First-principles data

LAK run on Cl on C's site in a stack of monoclinic HfO2(001) between Ti3AlC(001) electrodes, in the electrode, 0.8 Å from interface 1, coordinated by 6 Ti, 7.5×10¹³ cm⁻² (remark: one site in one model; the defect moves or rebonds away from this site; includes a wider rearrangement of the stack; only its sign was checked against measurements) finished: electron barrier shift (positive for an increase in effective work function) = 0.06 eV
r2SCAN meta-GGA run on fluorine on oxygen's site in a stack of monoclinic HfO2(010) sandwiched between TiN(001) electrodes, interface 1, m-HfO2 side, 4.4 Å from the electrode's surface plane, site bonded to 3 Hf, 9.4×10¹³ /cm² (remark: one site in one model; includes another atom's leaving its site; includes a wider rearrangement of the stack; another form of the defect shifts it differently; only its sign was checked against measurements) finished: electron barrier shift (positive for an increase in effective work function) = 0.12 eV
DFT (PBEsol) run on O site occupied by F in a stack of amorphous SiO2 between two Ru(0001) contacts with an extra 1.1 O per nm², site coordinated to 1 Ru and 1 Si, 2.4 Å from the electrode's surface plane at interface 1, 10.5×10¹³ cm⁻² (remark: one site in one model; only its sign was checked against measurements) finished: electron barrier shift (positive for an increase in effective work function) = -0.41 eV
HSE06 hybrid DFT run on C-on-O substitution in a metal-insulator-metal stack (monoclinic HfO2(010), W(110) electrodes, 5.6 added O/nm²), site coordinated to 2 Hf and 2 W, 1.5 Å from the electrode's surface plane at interface 1, 9.4×10¹³ cm⁻² (remark: one site in one model; only its sign was checked against measurements) finished: electron barrier shift (positive for an increase in effective work function) = 0.11 eV
HSE06 hybrid DFT run on O on N's site in a stack of monoclinic ZrO2(010) between TiN(001) electrodes with 5.5 more O per nm², outermost electrode layer at interface 1, site coordinated by 5 Ti, 9.2×10¹³ cm⁻² (remark: one site in one model; only its sign was checked against measurements) finished: electron barrier shift (positive for an increase in effective work function) = 0.02 eV
LAK run on V_O in a stack of (001) m-HfO2 between (001) TaN electrodes, site coordinated to 2 Hf and 1 Ta, 2.0 Å from the electrode's surface plane at interface 1, 7.5×10¹³ cm⁻² (remark: one site in one model; the defect moves or rebonds away from this site; only its sign was checked against measurements) finished: electron barrier shift (positive for an increase in effective work function) = 0.06 eV
HSE06 hybrid DFT run on interstitial O in a stack of amorphous Al2O3 between Mo(110) electrodes with 6.2 more O per nm², 3.5 Å from the electrode surface plane at interface 1, inside amorphous Al2O3, 8.9×10¹³ cm⁻² (remark: one site in one model; the defect moves or rebonds away from this site; only its sign was checked against measurements) finished: electron barrier shift (positive for an increase in effective work function) = 0.30 eV
r2SCAN meta-GGA run on N on O's site in a stack of amorphous Ta2O5 between TiN(001) electrodes, 2.1 Å from the electrode's outer plane at interface 1, at a site bonded to 2 Ta + 1 Ti, 8.6×10¹³ per cm² (remark: one site in one model; the oxide holds a little charge at the Fermi level; only its sign was checked against measurements) finished: electron barrier shift (positive for an increase in effective work function) = 0.03 eV